Zn4Te3Se (space group Amm2) by r²SCAN+D3(BJ)-ATM => hole eff. mass (directional harmonic avg.) 0.326 m0
CaCsSb (space group P4/nmm) by DFT (PBEsol) => hole eff. mass (directional harmonic avg.) 2.526 m0, isotropic shear modulus μ (Hill approximation) 9.56 GPa, isotropic Young's modulus in the Voigt–Reuss–Hill (VRH) scheme 24.50 GPa, elastic tensor component C11 37.92 GPa, elastic tensor component C12 6.30 GPa
BiZnK4Sb (space group R3m) by DFT-LDA (remark: doubtful) => hole eff. mass (directional harmonic avg.) 1.480 m0
InAl3Mg2O8 (space group Cm) by optPBE-vdW (remark: doubtful) => hole eff. mass (directional harmonic avg.) 1.921 m0